Simulation summary

- 3R-stacked bilayer WS₂ (AbA BcB), biaxial strain ε = -1%, site order: bottom to top, uppercase = anion: r2SCAN+rVV10 (remark: not checked against measurements) electron transfer from the lower layer to the upper 1.52 ×10¹² cm⁻²
- 3R-stacked bilayer WSe₂ (AbA BcB), biaxial strain ε = -2%, site order: bottom to top, uppercase = anion: r2SCAN+rVV10 (remark: not checked against measurements) electron transfer from the lower layer to the upper 1.17 ×10¹² cm⁻²
- bilayer H-MoTe₂ at 0° twist with the stacking sequence AbA BcB, vertical pressure Pz = 2 GPa, site labels in bottom-up order, uppercase anions: r2SCAN+rVV10 (remark: not checked against measurements) electron transfer from the lower layer to the upper 2.64 ×10¹² cm⁻²